First-principles data

[transition-state theory on r2SCAN+rVV10] clean Si(001) 2×1, reaction Si2H6(g) → Si2H5* + H* (dissociative adsorption) at neighbouring atoms of two dimers in one row (bare Si and bare Si), 2.36 nm² cell (remark: this method missed its lab check on barriers): log10 of the rate constant of crossing the barrier in s⁻¹ (from the adsorbed state, 800 °C) = 11.0, log10 of the rate constant of crossing the barrier in s⁻¹ (from the adsorbed state, 1000 °C) = 11.1
[transition-state theory on rev-vdW-DF2//r2SCAN+rVV10] OH-covered a-SiO2 with 4.1 OH nm⁻², reaction O-H* + O-SiCl3* → (O)2SiCl2* + HCl (later ligand exchange; following O-H* + SiCl4 → O-SiCl3* + HCl; the grafted Si is bonded to one O of the surface), 1.45 nm² cell (remark: r2SCAN+rVV10 missed its lab check on barriers; one patch of a glass that a learned potential made): log10 of the rate constant of crossing the barrier in s⁻¹ (100 °C) = -1.8, log10 of the rate constant of crossing the barrier in s⁻¹ (200 °C) = 0.9, log10 of the rate constant of crossing the barrier in s⁻¹ (300 °C) = 2.7, log10 of the rate constant of crossing the barrier in s⁻¹ (400 °C) = 3.9
[transition-state theory on r2SCAN+rVV10] H-passivated Si(001)-(2×1), reaction Si2H6(g) + H* → Si2H5* + H2(g) (exchange with a surface group; the molecule's Si atom gives one of its own H atoms to the leaving group, and takes the surface's) at a surface Ge atom next to Si, 2.36 nm² cell (remark: not checked against measurements): log10 of the rate constant of crossing the barrier in s⁻¹ (from the adsorbed state, 800 °C) = 4.1